First-principles data

* thermal ALD of NiSi2 on Si-terminated NiSi2(111) from Ni(tmeda)Cl2, then SiH2Cl2, doses: 10 Pa for 2 s then 100 Pa for 10 s, with 5 s purges, tmeda: tetramethylethylenediamine: a mean-field microkinetic model on optB88-vdW//rev-vdW-DF2 (worse than guessing on published processes) (remark: this model missed its lab check; growth from the precursor alone may be false; the model has no sink for the precursor's carbon, so any that stays limits growth; some by-products' volatility is assumed; saturation is unsure, as dense layers rebuild the surface; no growth of NiSi2; that may be false, as this functional puts deposition too far uphill; not yet steady) net Ni growth per cycle (100 °C) 0.00 atoms/nm², net Si growth per cycle (100 °C) 0.00 atoms/nm²